Computed values

r²SCAN run on Na6CoSe4 (P63mc) finished: electron effective mass for density of states calculations = 9.0 m₀, conduction band effective density of states Nc at 300 K = 6.8e+20 per cm³, energy distance to the next-lowest conduction band with the same spin orientation = 0.06 eV, hole mass = 15 m₀, valence-band density-of-states effective mass = 17 m₀, valence band effective density of states Nv at 300 K = 1.7e+21 per cm³
r²SCAN run on Al4Co25 (I-43m) finished: plasma energy = 4.12 eV, Fermi-surface rms average of vF = 2.67 ×10⁵ m/s, ρ·λ = 13.2 ×10⁻¹⁶ Ω m², current spin polarisation P = 85 %
r2SCAN+U shifted to the HSE06 gap run on IrCrYO6 (P-31c) finished: calculated offset of the absorption onset above the band gap = 0.24 eV, direct absorption onset at α = 10 μm⁻¹ = 1.65 eV, absorption coefficient at 589 nm from direct transitions = 35 per μm, limiting efficiency of a 0.5-micrometre-thick solar cell based on the direct absorption spectrum = 24.9 %
r2SCAN+U run on olivine-type lithium cobalt arsenate finished: ⟨μ_spin(Co)⟩ including induced moments = 3 μB
HSE06 run on MnBi2F11 (C2/c) finished: calculated VBM–CBM gap = 0.00 eV
r²SCAN run on MgZr(PO4)2·4H2O (P-1) finished: K = 42.2 GPa
r2SCAN+rVV10 run on Rb2LaThS4 (P2/m) finished: ε2 at 0.5 eV excluding the intraband (Drude) term = 0.45, ε2 at 0.75 eV excluding the intraband (Drude) term = 0.96, ε2 at 1 eV excluding the intraband (Drude) term = 3.1, ε2 at 1.25 eV excluding the intraband (Drude) term = 1.8, ε2 at 1.5 eV excluding the intraband (Drude) term = 1.1, ε2 at 2 eV excluding the intraband (Drude) term = 2.0
r²SCAN run on Pd3Se8 (R-3) finished: 4d-projected electron count per Pd site in the occupied bands = 8.9, occupied Pd 4d band center relative to the Fermi level = -3.67 eV, 4p-projected electron count per Se site in the occupied bands = 4.2, occupied Se 4p band center relative to the Fermi level = -4.08 eV